First-principles data

Compound  Space group  System  Method  Remark  Result
tetragonal AgCu2TiS4  #121  -  PBEsol  -  density of states within about 0.4 eV of the Fermi energy 0.628 states/eV per atom
trigonal Mo7CrN8  #156  In atom occupying a Mo lattice site (InMo) (site 3 of 3), 1 out of 14  r2SCAN  -  density of states within about 0.4 eV of the Fermi energy 0.372 states/eV per atom; spin polarization near E_F -11.07 %; total magnetization of the cell 3.743 μB; largest local magnetic moment (spin contribution) 2.109 μB
tetragonal La2SbTe3  #129  P atom occupying a Te lattice site (PTe) (site 1 of 3), with 4.17% phosphorus  PBEsol  -  density of states within about 0.4 eV of the Fermi energy 0.228 states/eV per atom
rhombohedral Ti2TaMo2  #166  neutral Mo on the Ta site (MoTa), 35 atoms per supercell  HSE06  -  density of states within about 0.4 eV of the Fermi energy 0.801 states/eV per atom
orthorhombic LaZn4  #63  -  SOGGA  -  density of states within about 0.4 eV of the Fermi energy 0.590 states/eV per atom
monoclinic SnGe4  #8  neutral vacant Ge site (VGe) (site 8 of 8), 30 atoms per supercell  r2SCAN  -  density of states within about 0.4 eV of the Fermi energy 0.208 states/eV per atom
cubic YZrMo4  #216  Nb atom occupying a Zr lattice site (NbZr), 1 out of 4  r2SCAN+SOC  -  density of states within about 0.4 eV of the Fermi energy 0.787 states/eV per atom
orthorhombic BaPd2P2  #67  Co atom occupying a Pd lattice site (CoPd) (4-fold site), 1 out of 12  r2SCAN  doubtful: the cells may differ in a second way, such as a distortion that only some of them made, so their differences needn't come from the stated change  density of states within about 0.4 eV of the Fermi energy 0.439 states/eV per atom
tetragonal RhPd4Zn5  #123  -  PBEsol  -  density of states within about 0.4 eV of the Fermi energy 0.280 states/eV per atom
monoclinic Ta6Nb5  #12  -  PBEsol  -  density of states within about 0.4 eV of the Fermi energy 1.342 states/eV per atom; shear modulus (VRH average) 55.17 GPa; Hill-averaged Young's modulus 151.3 GPa; VRH Poisson's ratio 0.371; polycrystalline longitudinal sound velocity 4.503 km s⁻¹; polycrystalline shear wave velocity 2.038 km s⁻¹
B2 TiRu  Pm-3m  Mg substituting for Ru, 1 in 16  r2SCAN+SOC  -  density of states within about 0.4 eV of the Fermi energy 0.303 states/eV per atom
Sr2Au4ZnAl3  P-4m2  -  HSE06  -  density of states within about 0.4 eV of the Fermi energy 0.396 states/eV per atom
tetragonal ScCu2Si2  #139  neutral vacant Cu site (VCu), 25 atoms per supercell  r2SCAN  -  density of states within about 0.4 eV of the Fermi energy 0.256 states/eV per atom
hexagonal TiCr6P4  #187  As atom occupying a P lattice site (AsP) (6-fold site), with 25% arsenic  BEEF-vdW  -  density of states within about 0.4 eV of the Fermi energy 0.984 states/eV per atom; spin polarization near E_F 2.62 %; total magnetization of the cell 0.335 μB; largest local magnetic moment (spin contribution) 0.709 μB
tetragonal Mg3CdTa2Pd18  #107  -  r2SCAN+D3(BJ)-ATM  -  density of states within about 0.4 eV of the Fermi energy 0.648 states/eV per atom
triclinic Pt2Pd13  #2  -  HISS  -  density of states within about 0.4 eV of the Fermi energy 1.198 states/eV per atom
La5Ag2In  I4/mcm  -  r2SCAN+SOC  -  density of states within about 0.4 eV of the Fermi energy 1.214 states/eV per atom
orthorhombic Ca2Pd2Si  #43  -  HSE06  -  density of states within about 0.4 eV of the Fermi energy 0.277 states/eV per atom
orthorhombic La5Ge2Te  #69  neutral Ge on the Te site (GeTe), 32 atoms per supercell  HSE06  -  density of states within about 0.4 eV of the Fermi energy 0.880 states/eV per atom
tetragonal NbIr  #123  Ta atom occupying a Nb lattice site (TaNb), 1 out of 16  optB88-vdW  -  density of states within about 0.4 eV of the Fermi energy 0.838 states/eV per atom
CoSn2  I4/mcm  Fe substituting for Co, 1 in 8  PBEsol  -  density of states within about 0.4 eV of the Fermi energy 0.619 states/eV per atom
hexagonal Hf5CuPb3  #193  Ta atom occupying a Hf lattice site (TaHf) (8-fold site), with 10% tantalum  HISS  -  density of states within about 0.4 eV of the Fermi energy 0.550 states/eV per atom
MAX-phase Ta2GaC  -  Sn atom occupying a Ta lattice site (SnTa), 1 out of 16  PBEsol  -  density of states within about 0.4 eV of the Fermi energy 0.368 states/eV per atom
tetragonal Ba4ZnIn2  #139  Ga atom occupying a Zn lattice site (GaZn), 1 out of 4  r2SCAN  -  density of states within about 0.4 eV of the Fermi energy 0.872 states/eV per atom
Ni5GeSi  P4/mmm  -  HSE06  -  density of states within about 0.4 eV of the Fermi energy 0.192 states/eV per atom
trigonal IrGe4  #152  Sn atom occupying an Ir lattice site (SnIr), 1 out of 6  r2SCAN  -  density of states within about 0.4 eV of the Fermi energy 0.280 states/eV per atom
AuSb4Te7  P-3m1  Bi substituting for Sb (site 2 of 2), 1 in 12  optB88-vdW  -  density of states within about 0.4 eV of the Fermi energy 0.343 states/eV per atom
rhombohedral Co2Ag3Cu3  #166  Ni atom occupying a Cu lattice site (NiCu) (next to 6 Co and 6 Cu), with 8.33% nickel  PBEsol  -  density of states within about 0.4 eV of the Fermi energy 0.748 states/eV per atom; spin polarization near E_F -57.22 %; largest local magnetic moment (spin contribution) 1.717 μB
triclinic Hf4S3Se3Te2  #1  neutral Se on the S site (SeS) (site 1 of 3), 24 atoms per supercell  r2SCAN+D3(BJ)  -  density of states within about 0.4 eV of the Fermi energy 0.144 states/eV per atom
TaNb2W8  C2/m  -  r2SCAN+rVV10  -  density of states within about 0.4 eV of the Fermi energy 0.403 states/eV per atom
tetragonal W2Ir9Pt  #123  neutral vacant Pt site (VPt), 48 atoms per supercell  r2SCAN  -  density of states within about 0.4 eV of the Fermi energy 0.624 states/eV per atom
Sn4As3S  Cmmm  neutral B interstitial, 32-atom cell  PBEsol  -  density of states within about 0.4 eV of the Fermi energy 0.383 states/eV per atom